| Formula | Symmetry | System | Method | Remark | Result |
|---|---|---|---|---|---|
| diamond cubic silicon | Fd-3m, No. 227 | Ni–C defect pair (Ni_{i}–C_{Si}), charge 0, atom: C with 4 Si at 2.00 to 2.02 Å, part of the defect | r2SCAN ΔSCF | such values missed their lab check; one k-point can split like atoms by about 0.3 eV | ΔEB(C 1s) relative to C_Si (q = 0) -0.14 eV; C 1s initial-state CLS vs. C_Si (q = 0) -0.14 eV; final-state screening term in ΔEB(C 1s) relative to C_Si(q = 0) 0.00 eV |
| hydroxylated α-Al2O3(0001), with 15.3 bridging OH per nm², after replacing 5.1 OH per nm² by Br | - | reaction OH(surface) + 1/2 Br2(g) → Br(surface) + 1/2 O2(g) + 1/2 H2(g), 1.37 nm² cell | HSE06//r2SCAN+rVV10 | not checked against measurements; a rebuilt layer, which a real surface needn't reach | average ΔE of reaction over the coverage range from zero to the present coverage 2.43 eV |
| clean GaN(10-10) surface | - | neutral P atom on N's site, cell cross-section 1.32 nm² parallel to the surface | HSE06-D3(BJ)//r2SCAN+rVV10 | r2SCAN+rVV10 missed its lab check | surface segregation energy from the 6th atomic layer, negative if favorable -2.13 eV; E_seg (layer 6 → layer 2), negative if favorable -0.51 eV; segregation energy from the 6th to the 3rd atomic layer, negative if favorable -0.29 eV; segregation energy from the sixth to the fourth atomic layer, negative if favourable -0.05 eV |
| Si2N2O | Cmc21 | vacancy of O, charge +1, spin 1/2, about Cs symmetry, nucleus: O with 2 Si at 1.62 to 1.63 Å, 3.62 Å from the atom with the most spin, mean of 2 alike | r2SCAN on HSE06 geometries | this charge is never the stable one; in a test radical the isotropic part was over 25% off the all-electron value | isotropic ¹⁷O hyperfine constant A_iso -3.89 MHz; ¹⁷O axial hyperfine parameter b with A∥ = a + 2b -0.41 MHz |
| bare Cu(111) | - | reaction Ru(tmm)(CO)3 → Ru(tmm)(CO)2* + CO* (Ru(tmm)(CO)3 = tricarbonyl(trimethylenemethane)ruthenium) at a full inhibitor layer of acetylacetone (enol) (bound by Hacac → C5H7O2* + ½ H2; 2.7 per nm²), less one molecule per cell,, 1.48 nm² cell | r2SCAN+rVV10 | an unconfirmed saddle; the inhibitors move aside, over an unknown barrier | reacting Ru-C distance at the transition state 2.65 Å; reacting Ru-Cu distance at the transition state 2.69 Å; reacting C-Cu distance at the transition state 1.87 Å |
| cyclopentadienyl (Cp) adlayer on Al/Rh-terminated RhAl(110) | - | 1.77 nm² of surface per periodic cell | r2SCAN+rVV10//rev-vdW-DF2 | not checked against measurements | ΔEf per adsorbate at 0.6 nm^-2 vs. CH4(g) and H2(g), mean 5.47 eV; ΔEf per adsorbate at 1.1 nm^-2 vs. CH4(g) and H2(g), mean 5.47 eV; ΔEf per adsorbate at 1.7 nm^-2 vs. CH4(g) and H2(g), mean 5.53 eV; ΔEf per adsorbate at 2.3 nm^-2 vs. CH4(g) and H2(g), mean 5.56 eV; ΔEf per adsorbate at 2.8 nm^-2 vs. CH4(g) and H2(g), mean 5.68 eV; ΔEf per adsorbate at 3.4 nm^-2 vs. CH4(g) and H2(g), mean 5.80 eV |
| the reaction COH* → OH* + C* on Ni/Si-terminated NiSi(010) (axes b < a < c) | - | - | RPBE//rev-vdW-DF2 | - | intrinsic activation energy of the surface step, from the adsorbed reactant 0.62 eV |
| gas-phase reaction HfCl4 + Si(NH2)4 → Hf(NHSi(NH2)3)Cl3 + HCl | - | second reactant: a molecular model of an amino group; surface modeled: silicon nitride | PBE0-D3(BJ)//ωB97X-D3(BJ) | not checked against measurements; the pair has a much lower bound form, so the molecule may stay on the site instead; the new group bends back onto the metal, which a surface may not allow | heat of reaction ΔH at 298 K -4.8 kJ/mol |
| amorphous Zn2SiO4 | - | reaction Si-O + H2O → Si-OH + H-O of one molecule with one Si-O bond, at one 1.59 Å bond picked for a low product, with the attacked Si bonded to 4 O, and the leaving O to 1 Si and 1 Zn at an angle of 145° to the bond | PBE0-D3(BJ) on r2SCAN+rVV10 geometries | a learned potential made the glass | calculated electronic gap of the cell at k = 0 before the gas molecule enters 4.85 eV |
| hafnium disilicide | Cmcm, No. 63 | O substituting for Si in an off-center position, Si 4c site with nearest-neighbor Si at 2.39 Å | GGA-PBEsol | not checked against measurements | relative formation energy of O (most stable site = 0) under extreme Hf-rich conditions, at which a native defect forms at no energy cost 0.00 eV; relative formation energy of O (most stable site = 0) under extreme Si-rich conditions, at which a native defect forms at no energy cost 0.87 eV; relative formation energy of O (most stable site = 0) at chemical potentials midway between the two limits 0.00 eV |
| amorphous Si3N4 with 4.3 NH2 and 4.3 NH per nm² | - | diethyl disulfide adsorbed, 1.16 nm² cell | r2SCAN+rVV10 | one patch of a glass that a learned potential made; the slab has a lower form | adsorption-induced dipole moment per cell, positive if its positive end points away from the surface 0.10 e Å; zero-point energy correction to the adsorption energy 0.03 eV; harmonic-limit adsorption entropy at 250 °C, 1 bar -170 J/(mol K) |
| the reaction SiCl2* → SiCl* + Cl* on Mo(110) | - | - | rev-vdW-DF2 | this method missed its lab check; further bonds break past the saddle | intrinsic activation energy of the surface step, from the adsorbed reactant 0.00 eV; saddle-point energy with respect to the gaseous reactant -3.06 eV |
| gas-phase dissociative ionization e⁻ + AlMe(NiPr2) → Al(NiPr2)⁺ + CH3 + 2 e⁻ | - | - | ωB97M-V//ωB97X-D3(BJ) | not checked against measurements | reaction threshold energy from thermochemistry at 0 K 8.99 eV |
| Hf-doped anatase TiO2 (1 Hf replacing Ti per 8 f.u.) | - | coherently strained (001) film, biaxial ε∥ = 0%, P-42m symmetry | r2SCAN+rVV10 | not checked against measurements | mean Ti–X distance (X = bonded atom) 1.949 Å; minimum bond length around Ti 1.900 Å; Ti effective coordination number 5.9; maximum atomic displacement of Ti relative to its ideal position 0.07 Å; mean Hf–X distance (X = bonded atom) 2.047 Å; minimum bond length around Hf 2.026 Å |
| bare Ru(0001) | - | reaction [C7H5O]* + Hf(NMe2)4 → NMe2* + [C7H5O]Hf(NMe2)3* (Hf(NMe2)4 = tetrakis(dimethylamido)hafnium) at a full inhibitor layer of benzaldehyde (bound by benzaldehyde → C7H5O* + ½ H2; 2.5 per nm²), less one molecule per cell,, 1.57 nm² cell | rev-vdW-DF2//r2SCAN+rVV10 | not checked against measurements | reaction energy to the adsorbed products, relative to the separated reactants -1.58 eV |
| low-density amorphous structure of InGaZnO4 at 4.75 grams per cubic centimetre | - | O atom (bonded to 1 In and 2 Ga; 3.32 Å from the defect) at an O vacancy (charge 0; the missing O was bonded to 3 In and 1 Ga; nearest metals In at 2.0 Å, Ga at 2.0 Å, In at 2.2 Å, In at 2.5 Å and Zn at 3.5 Å) | LAK on r2SCAN geometries | such values missed their lab check; a learned potential made the glass | ¹⁷O quadrupole coupling C_Q (eQV_zz/h) 3.82 MHz |